Calculated properties

tetragonal Li1 O4 Rb1 W1 (No. 82), -3.6% [001] uniaxial strain | DFT (r2SCAN) | ΔE vs. the undeformed cell: 2.018 meV/atom | uniaxial normal stress (compression negative): -1.049 GPa
NbAuAl (P-6m2) | DFT (r2SCAN) | formation enthalpy: -0.29 eV per atom
cubic ordered Mg0.75Hg0.25Te (No. 215), under 4 GPa | hybrid DFT (HSE06) | lattice parameter along the a axis: 6.301 angstrom | density ρ: 5.205 g/cc | mean nearest-neighbour (NN) spacing: 2.721 angstrom | minimum distance from Mg to its nearest neighbors: 2.713 angstrom | distance from magnesium to the furthest atom in its first coordination sphere: 2.713 angstrom | relative change in volume ΔV/V0: -8.401 %
CoFeSb (P4/nmm) | DFT (r2SCAN) (remark: doubtful: two programs disagree under PBEsol) | maximum local spin moment: 2.934 μ_B